Calculated properties

| Formula | Symmetry | System | Theory | Result | expt. |
|---|---|---|---|---|---|
| BaSi₂ | #191 | -1% biaxial strain in the (11-20) plane | SevenNet-0 (machine-learned potential) | strain energy per atom 0.605 meV atom⁻¹; mean in-plane stress (negative in compression) -0.400 GPa | - |
| InSe | Pnnm | - | DFT-PBEsol | isotropic shear modulus μ (Hill approximation) 19.15 GPa; aggregate Young's modulus Y (VRH) 48.16 GPa; VRH Poisson's ratio 0.258; speed of sound (longitudinal, polycrystalline) 3.049 km/s; aggregate shear-wave velocity VS 1.743 km/s | - |
| Co₂NiCu₃Sn₆ | #148 | at 4 GPa | DFT-PBEsol | average volume per atom 17 Å³ per atom | - |
| N₃Cl | #36 | - | QSGW | calculated lowest direct bandgap 6.989 eV | - |
| CeSH | #194 | - | DFT-PBEsol | frequency of the lowest Γ-point optical mode (negative values denote imaginary frequencies) 101.2 1/cm | - |
| Ag₅Se | #189 | - | vdW-DF2 | formation energy per atom 0.0 eV/atom | - |
| GeV2S4Se2 | P-3m1 | - | r2SCAN+rVV10 | formation energy per atom -0.8 eV/atom | - |
| YLiSSe | #35 | - | LDA+U | calculated lowest direct bandgap 1.816 eV | - |
| Ta₂WC₂Si | #107 | - | DFT-r2SCAN | average DOS within approximately ±0.2 eV of the Fermi level 0.401 states/eV per atom; direction-averaged Drude plasma frequency 4.167 eV; ωp (basal plane) 5.040 eV; intraband plasma energy for polarisation parallel to the c axis 1.139 eV; direction-averaged ρλ 13.64 10⁻¹⁶ Ω m²; resistivity–mean free path product in the basal plane 9.506 10⁻¹⁶ Ω m² | - |
| ordered Cd₀.₂Hg₀.₈Te | #160 | - | Stillinger-Weber (force field) | isotropic shear modulus μ (Hill approximation) 15.44 GPa; aggregate Young's modulus Y (VRH) 41.30 GPa; elastic modulus C11 65.01 GPa; elastic modulus C12 32.18 GPa; elastic modulus C13 29.90 GPa; elastic modulus C33 67.16 GPa | Cd0.2Hg0.8Te (alloy, F-43m): Young's modulus 48.1 GPa (single crystal, (111) face, Bridgman-grown) |
| Sr₂SiO₄ | #70 | - | r2SCAN+D3(BJ)-ATM | total (electronic + ionic) dielectric constant 8 | - |
| ordered GeS₁.₅Se₀.₅ | #164 | - | r2SCAN+D3(BJ) | density ρ 4.315 g/cm³; mean nearest-neighbour distance 2.431 Å; a-axis lattice constant 6.907 Å; c 5.969 Å; mean Ge-site bond distance (CN = 6) 2.440 Å | - |